Formula & System & Functional & Ionization potential (IP) [eV] \\
\hline
Br4 Co3 Cr1 S4 & nanosheet & r2SCAN & 6.17 \\